Computed values

Formula & Space group & Case & Method & Remark & Result \\
\hline
Sn3SiGe4 & Amm2 & - & r²SCAN & - & lattice constant a 4.230 Å; lattice constant b 8.467 Å; lattice constant c 12.03 Å; density 5.201 g/cm³; mean distance to the nearest neighbour 2.535 Å \\
AlIn4PSb4 & R3m & - & BLYP & - & density of states within about 0.2 eV of the Fermi level 0.040 states/eV per atom \\
ZnY2Si & Amm2 & at the lattice parameters of Y2ZnAl & rev-vdW-DF2 & - & calculated band gap 0.00 eV \\
Mg2Cd2STe3 & Pmm2 & - & PBEsol & doubtful & static dielectric constant 9.6 \\